First-principles data

compound; symmetry; case; theory; remark; result
MoNi5; P-62m; W_Mo, 1 in 6; r²SCAN; -; DOS within ~0.4 eV of EF 1.079 states/eV per atom
Sr2PtH6; Cmce; H_i[0], 36-atom cell; HSE06; doubtful; "calculated widest band gap in the vicinity of the Fermi level 0.830 eV; total magnetization of the cell 0.000 μB; maximum atom-resolved spin moment 0.000 μB"